DFT results

Task: estimate the vdW-DF result for LuNi₄Au (F4̄3m, no. 216) (remark: doubtful: it includes the strain energy of another functional's geometry).
Answer: ΔH_f -0.37 eV/atom

Task: estimate the r2SCAN+rVV10 result for AgNi7 (P4/mmm).
Answer: ΔH_f 0.11 eV/atom

Task: estimate the PET-OMat-S (machine-learned potential) result for Ti₂NbSn (Cmcm, no. 63).
Answer: ΔH_f -0.34 eV/atom

Q: What does DFT-r2SCAN give for CsInS2 (R-3m)?
A: The ΔH_f is -1.07 eV/atom.